DFT results

compound  symmetry  system  theory  result
MoSSe3W  P3m1  -  r²SCAN+rVV10  F_vib including zero-point energy at 50 K 41 meV per atom; F_vib including zero-point energy at 100 K 38 meV per atom; F_vib including zero-point energy at 200 K 24 meV per atom; F_vib including zero-point energy at 298 K 0.0 meV per atom; F_vib including zero-point energy at 600 K -114 meV per atom; F_vib including zero-point energy at 1000 K -325 meV per atom
BiSb3Te6  Cm  hole-type charge carriers  HSE06+SOC  max. power factor/τ (T = 300 K) 20 ×10¹⁰ W/(m K² s); max. power factor/τ (T = 600 K) 38 ×10¹⁰ W/(m K² s); max. power factor/τ (T = 900 K) 48 ×10¹⁰ W/(m K² s)